Computed values

* aluminum antimonide [F-43m], Au_Al substitutional defect at a 90° Shockley partial with Sb core, Burgers vector 1/6⟨112⟩, line along ⟨110⟩, glide plane (111), core structure: glide set, with the double-period reconstruction, one defect per 17.5 Å of line: r2SCAN meta-GGA shortest interatomic distance to Au at the core in charge state -2 2.67 Å, Löwdin atomic charge of Au at the dislocation core (defect charge state -2) 0.50 e, core-centre distance of the minimum-energy site, charge -2 1.4 Å, percentage excess in Voronoi volume, in the pristine core, at its preferred site in charge state -2 2.0 %
* gallium arsenide [F-43m], Au-on-Ga substitution at the As-core perfect 60° dislocation, Burgers vector 1/2⟨110⟩, line along ⟨110⟩, glide plane (111), core structure: glide set, with a 5/7 ring and a single period, one defect per 16.0 Å of line: r2SCAN meta-GGA shortest interatomic distance from Au in the bulk crystal (charge state -1) 2.49 Å, q_Löwdin(Au), bulk, defect charge -1 0.67 e, Hirshfeld moment on the Au atom in the bulk crystal (q = -1) 0.20 Bohr magnetons
* titanium [P63/mmc], Au substituting for Ti at the unstable stacking fault for 1/3[-12-10] slip on (10-10): r2SCAN meta-GGA (remark: this method probably overstates the magnetism) nearest-neighbour distance of Au at the site closest to the fault plane 2.636 Å, nearest-neighbor distance of Au far from the fault 2.861 Å